DFT results

ωB97M-V//ωB97X-D3(BJ) predicts that gaseous NiCl(NH2) (name: amidochloronickel) (remark: not checked against measurements; spin-contaminated) has an ionisation energy (vertical) of 9.74 eV.
r²SCAN-D4//ωB97X-D3(BJ) gives gaseous Ru(CO)4(NCMe) (name: (acetonitrile)tetracarbonylruthenium) (remark: not checked against measurements) an ionisation energy (vertical) of 7.67 eV, an AIE of 6.77 eV, an AEA (anion consists of loosely bound fragments) of 1.61 eV and a vertical electron detachment energy of the weakly bound anionic fragment complex of 3.41 eV.